r2SCAN+rVV10 predicts that the reaction Si-O + HBr → Si-Br + H-O of one molecule with one Si-O bond in SiO2 glass with six Si atoms per OH group (represented by Si36O75H6) (single typical site, bond length 1.61 Å, target Si coordination: 4 O, leaving O coordination: 2 Si, bond angle at O: 156°, molecule alongside but not yet reacted) (remark: the glass is a bond-switching model) has a Si–O distance (attacked atom to leaving atom) of 1.62 angstrom, a d(Si–Br) between the attacked atom and the Br from the molecule of 4.04 angstrom, a separation of the migrating hydrogen from the molecule-derived bromine of 1.42 angstrom and a distance between the leaving O and the transferred H of 2.46 angstrom.